Computed values

[HSE06] tetragonal Li2 Se4 Si1 Zn1 (I-4, no. 82): calculated band gap = 3.75 eV